First-principles data

formula	system	theory	remark	total spin moment for q = +3 [Bohr magnetons]	total spin moment for q = +1 [Bohr magnetons]	total spin moment for q = -1 [Bohr magnetons]
monoclinic HfO$_2$	defect pair of oxygen-site fluorine and oxygen-site sulfur	DFT-HSE06	a level of F_O–S_O may be missing	0	0	0